When the (100) surface of In5PAs2Sb2 (Imm2) (4.4 Å film) is calculated with HISS+SOC, the conduction band minimum below the vacuum level is 3.44 eV.

We ran r2SCAN meta-GGA on a nanosheet of Hf3PtS8 and found that its conduction band minimum below the vacuum level is 5.08 eV.

We ran DFT-LDA on monoclinic Sr4O3F2(010) (C2/m) (d_slab = 5.4 Å) and found that its conduction band minimum below the vacuum level is 1.30 eV.

We ran HSE06 hybrid DFT on the (010) surface of Li2PbGeS3Se (Cm) (18.4 Å film) and found that its conduction band minimum below the vacuum level is 2.82 eV.

We ran MGGAC on rhombohedral HfAuN(10-11) (R-3m) (d_slab = 12.1 Å) (remark: doubtful: the cells may differ in a second way, such as a distortion that only some of them made, so their differences needn't come from the stated change) and found that its conduction band minimum below the vacuum level is 4.35 eV.

We ran r2SCAN+SOC on trigonal ScCuSe2(11-20) (P3m1) (d_slab = 3.9 Å) and found that its conduction band minimum below the vacuum level is 3.78 eV.

We ran DFT-LDA on monoclinic Cd4HgO5(100) (C2/m) (d_slab = 4.8 Å) and found that its conduction band minimum below the vacuum level is 4.87 eV.

We ran HSE06 hybrid DFT on the (010) surface of VNbO4 (Pbcn) (5.7 Å film) and found that its conduction band minimum below the vacuum level is 4.15 eV.

When rhombohedral CdZnSe2(11-20) (R3m) (d_slab = 10.3 Å) is calculated with r2SCAN meta-GGA, the conduction band minimum below the vacuum level is 4.08 eV.

We ran SCAN+rVV10 on tetragonal Ag2CdSiS4(100) (I-42m) (d_slab = 5.5 Å) and found that its conduction band minimum below the vacuum level is 3.45 eV.

We ran HSE06 hybrid DFT on monoclinic SrVO3(010) (P21/m) (d_slab = 4.0 Å) and found that its conduction band minimum below the vacuum level is 1.26 eV.

We ran TM on the (010) surface of CaHOAt (C2/m) (6.2 Å film) and found that its conduction band minimum below the vacuum level is 2.18 eV.